Calculated properties

According to DFT (r2SCAN), a Si dangling bond (backed by three Si, a centre of the Pb family) with N in place of the Si near the interface of structural model 3 of the Si(001)/SiO2 interface (at a depth of 0.9 Å in the Si from interface 1) (remark: one site in one model; shallow levels aren't counted) has an equilibrium charge state for any Fermi level position in the Si gap of 0.00 e.